* amorphous SiO2 with 4.1 OH per nm², reaction O-[C4H12NSi]* + MoOCl4 → O-MoCl4(O[C4H12NSi])* at a full inhibitor layer of bis(dimethylamino)dimethylsilane (bound by SiMe2(NMe2)2 + H* → SiC4H12N* + C2H7N; 2.1 per nm²), 1.45 nm² cell, gas at 10 Pa: transition-state theory on rev-vdW-DF2//r²SCAN+rVV10 (remark: not checked against measurements; its electronic state is in doubt; one patch of a glass that a learned potential made; the adsorbed precursor is ionized, so this holds only at about one per cell; the slab has a lower form; with estimated vibrations) log10 of the rate constant from the adsorbed state in s⁻¹ at 400 °C -4.9
* amorphous WO3 with 4.1 × 10¹⁴ OH/cm² (model of W native oxide), reaction MoO2Cl2 → MoO2Cl* + Cl*, 10 Pa gas pressure, 1.46 nm² cell: transition-state theory on rev-vdW-DF2//r²SCAN+rVV10 (remark: this method missed its lab check on sticking probabilities; one patch of a glass that a learned potential made; the saddle may be that of another motion; with estimated vibrations) log10 of the rate constant from the adsorbed state in s⁻¹ at 250 °C 10.1
* bare Cu(111) slab, reaction [C2F3O2]* + HfCl4 → Cl* + [C2F3O2]HfCl3* at a full inhibitor layer of CF3COOH (bound by CF3COOH → C2O2F3* + ½ H2; 6.1 per nm²), less one molecule per cell,, 10 Pa gas pressure, 1.48 nm² cell: transition-state theory on rev-vdW-DF2//r²SCAN+rVV10 (remark: not checked against measurements; from a constrained structure, not a true saddle; the top may be a constrained point on the way into the layer; with estimated vibrations) log10 of the rate constant from the adsorbed state in s⁻¹ at 250 °C 7.6
* amorphous HfO2 with 6.7 OH per nm², reaction O-H* + Hf(NMe2)4 → O-Hf(NMe2)3* + HNMe2 (Hf(NMe2)4 = tetrakis(dimethylamido)hafnium) at a full inhibitor layer of ethanethiol (bound by EtSH + OH* → C2H5S* + H2O; 3.3 per nm²), less one molecule per cell,, 1.19 nm² cell, gas at 10 Pa: transition-state theory on rev-vdW-DF2//r²SCAN+rVV10 (remark: not checked against measurements; an unconfirmed saddle; one patch of a glass that a learned potential made; with estimated vibrations) log10 of the rate constant from the adsorbed state in s⁻¹ at 250 °C 10.7, log10 of the rate constant of the reverse reaction in s⁻¹ at 250 °C 12.4, log10 of the reactive sticking coefficient at 250 °C -0.1
* amorphous Si3N4 surface with 4.3 NH2 nm⁻² and 4.3 NH nm⁻², reaction Zr(NMe2)4 → ZrC8H24N4* (in which the surface's N-Si bond parts; Zr(NMe2)4 = tetrakis(dimethylamido)zirconium), 10 Pa gas pressure, 1.16 nm² cell: transition-state theory on ωB97M-V//r²SCAN+rVV10 (remark: r2SCAN+rVV10 missed its lab check on sticking probabilities; its edge-sharing tetrahedra may be unusually reactive; one patch of a glass that a learned potential made; the slab has a lower form; with estimated vibrations) log10 of the rate constant from the adsorbed state in s⁻¹ at 250 °C -1.5
* bare W(110) slab, reaction Mo(NtBu)2(NMe2)2 → Mo(NtBu)2(NMe2)* + NMe2* (Mo(NtBu)2(NMe2)2 = bis(tert-butylimido)bis(dimethylamido)molybdenum) at a full inhibitor layer of pyridine (bound by pyridine → C5H4N* + ½ H2; 4.7 per nm²), 10 Pa gas pressure, 1.48 nm² cell: transition-state theory on rev-vdW-DF2//r²SCAN+rVV10 (remark: not checked against measurements; a structure isn't fully relaxed; from a constrained structure, not a true saddle; with estimated vibrations) log10 of the rate constant from the adsorbed state in s⁻¹ at 250 °C -60.5
* clean (001) surface of C54-type TiSi2, reaction MoCp2H2 → MoH2(C5H5)* + C5H5* (MoCp2H2 = bis(cyclopentadienyl)dihydridomolybdenum), 10 Pa gas pressure, 1.57 nm² cell: transition-state theory on optB88-vdW//r²SCAN+rVV10 (remark: r2SCAN+rVV10 missed its lab check on sticking probabilities; a higher saddle may lie on the way; other bonds change too; the adsorbed molecule has a nearly broken bond; the slab has a lower form; with estimated vibrations) log10 of the rate constant from the adsorbed state in s⁻¹ at 250 °C 4.9
* bare Mo(110) slab, reaction Hf(NMe2)4 → Hf(NMe2)3* + NMe2* (Hf(NMe2)4 = tetrakis(dimethylamido)hafnium) at a full inhibitor layer of ethanol (bound by EtOH → C2H5O* + ½ H2; 5.9 per nm²), less one molecule per cell,, 10 Pa gas pressure, 1.54 nm² cell: transition-state theory on rev-vdW-DF2//r²SCAN+rVV10 (remark: not checked against measurements; the inhibitors move aside, over an unknown barrier; the reference layer relaxed to a lower form; with estimated vibrations) log10 of the rate constant from the adsorbed state in s⁻¹ at 250 °C -16.9
* amorphous Al2O3 surface bearing 7.2 OH groups per nm², reaction O-H* + Ru(tmm)(CO)3 → O-Ru(CO)3(tmm·H)* (Ru(tmm)(CO)3 = tricarbonyl(trimethylenemethane)ruthenium) at a full inhibitor layer of acetylacetone (enol) (bound by Hacac + OH* → C5H7O2* + H2O; 3.6 per nm²), 10 Pa gas pressure, 1.11 nm² cell: transition-state theory on HSE06-D3(BJ)//r²SCAN+rVV10 (remark: not checked against measurements; a higher saddle may lie on the way; a surface atom is drawn up, over an unknown barrier; an unconfirmed saddle; one patch of a glass that a learned potential made; the slab has a lower form; with estimated vibrations) log10 of the rate constant from the adsorbed state in s⁻¹ at 250 °C -14.9
* clean (100)-oriented TiN surface, reaction RuCp2 → C10H9Ru* + H* (by C-H scission, with the H going to the surface's N; RuCp2 = bis(cyclopentadienyl)ruthenium) at a full inhibitor layer of trimethoxy(propyl)silane (bound by Si(nPr)(OMe)3 → SiC5H13O2* + CH3O*; 1.7 per nm²), less one molecule per cell,, 10 Pa gas pressure, 1.78 nm² cell: transition-state theory on rev-vdW-DF2//r²SCAN+rVV10 (remark: not checked against measurements; with estimated vibrations) log10 of the rate constant from the adsorbed state in s⁻¹ at 250 °C 4.1
* wurtzite CoO(0001) with 5.7 bridging OH per nm² (a model of native cobalt oxide), reaction Ru(dmbd)(CO)3 → C9H9O3Ru* + H* (by C-H scission; Ru(dmbd)(CO)3 = tricarbonyl(2,3-dimethylbutadiene)ruthenium), 10 Pa gas pressure, 1.40 nm² cell: transition-state theory on optB88-vdW//r²SCAN+rVV10 (remark: r2SCAN+rVV10 missed its lab check on sticking probabilities; a lower path may exist; this method nearly closes the oxide's gap; with estimated vibrations) log10 of the rate constant from the adsorbed state in s⁻¹ at 250 °C 2.7
* amorphous Ta2O5 with 4.7 OH per nm², reaction Si(nPr)(OMe)3 → Si(nPr)(OMe)2* + OMe* (Si(nPr)(OMe)3 = trimethoxy(propyl)silane), 1.27 nm² cell, gas at 10 Pa: transition-state theory on optB88-vdW//r²SCAN+rVV10 (remark: r2SCAN+rVV10 missed its lab check on sticking probabilities; one patch of a glass that a learned potential made; the slab has a lower form) log10 of the rate constant from the adsorbed state in s⁻¹ at 250 °C 4.3
* hydroxylated m-ZrO2(-111), bridging OH coverage 4.5 nm⁻², reaction [C2H3O2]* + MoCl5 → Cl* + [C2H3O2]MoCl4* at a full inhibitor layer of acetic acid (bound by AcOH + OH* → C2H3O2* + H2O; 4.5 per nm²), 10 Pa gas pressure, 1.33 nm² cell: transition-state theory on HSE06-D3(BJ)//r²SCAN+rVV10 (remark: not checked against measurements; an unconfirmed saddle; other bonds change too; with estimated vibrations) log10 of the rate constant from the adsorbed state in s⁻¹ at 400 °C 5.7
* bare Ru(0001) slab, reaction [C4H9S]* + AlMe3 → Me* + [C4H9S]AlMe2* (AlMe3 = trimethylaluminium) at a full inhibitor layer of butanethiol (bound by BuSH → C4H9S* + ½ H2; 5.7 per nm²), less one molecule per cell,, 10 Pa gas pressure, 1.57 nm² cell: transition-state theory on rev-vdW-DF2//r²SCAN+rVV10 (remark: not checked against measurements; from a constrained structure, not a true saddle; the top may be a constrained point on the way into the layer; with estimated vibrations) log10 of the rate constant from the adsorbed state in s⁻¹ at 250 °C 8.5
* Cu2O(100) with 5.6 bridging OH per nm² (a model of copper's native oxide), reaction O-H* + RuCpEt(CO)2 → O-Ru(C5H5)(CO)2* + C2H6 (RuCpEt(CO)2 = dicarbonyl(cyclopentadienyl)(ethyl)ruthenium), 1.43 nm² cell, gas at 10 Pa: transition-state theory on optB88-vdW//r²SCAN+rVV10 (remark: r2SCAN+rVV10 missed its lab check on sticking probabilities; with estimated vibrations) log10 of the rate constant from the adsorbed state in s⁻¹ at 250 °C -2.9